Calculated properties

BBe2N4P (I-42m, no. 121) by r²SCAN => mean atomic volume 7 Å3/atom
CsGaS2-mC16 by an optimally tuned hybrid (PBE-based) => tuned percentage of short-range HF exchange 31.7 %, quadratic spread of the Wannier function used to tune the functional 2.36 Å²
K5Na24 (P-3m1, no. 164) by r²SCAN => mean atomic volume 44 Å3/atom
GaZr (Cmcm, no. 63), (131) facet by r²SCAN => work function 3.8 eV